Computed values

Pd4AuCuSn2 (Pmmm), -4.5% biaxial strain in the (001) plane, other dimensions held; r²SCAN; DOS near EF (about ±0.2 eV): 0.486 states/eV per atom; elastic strain energy: 79.64 meV per atom; direction-averaged in-plane stress σip (positive for tension): -20.05 GPa
calcium iron platinum silicide CaFePtSi2 (I-4m2); r²SCAN; DOS near EF (about ±0.2 eV): 0.369 states/eV per atom
θ-Al2Cu (I4/mcm), -2.25% uniaxial strain along [100], other dimensions held; r²SCAN; DOS near EF (about ±0.2 eV): 0.314 states/eV per atom; elastic strain energy: 4.372 meV per atom; uniaxial stress σ (positive in tension): -4.575 GPa
titanium vanadium nitride TiVN2 (R-3m); r²SCAN; DOS near EF (about ±0.2 eV): 0.566 states/eV per atom
niobium chromium carbide NbCr3C4 (Pm-3m), (001) biaxial strain, ε∥ = -3%, ε⊥ = 0; SCAN+rVV10; DOS near EF (about ±0.2 eV): 0.569 states/eV per atom; spin polarisation of the electronic states near the Fermi level: 71.48 %; maximum atom-resolved spin moment: 2.263 μ_B
germanium carbide (P-4m2); GFN1-xTB (tight binding); DOS near EF (about ±0.2 eV): 0.296 states/eV per atom
calcium nickel antimonide CaNi2Sb2 (I4/mmm); r2SCAN+rVV10; DOS near EF (about ±0.2 eV): 0.463 states/eV per atom
PdAu2Zn5 (I4/mmm); r²SCAN; DOS near EF (about ±0.2 eV): 0.206 states/eV per atom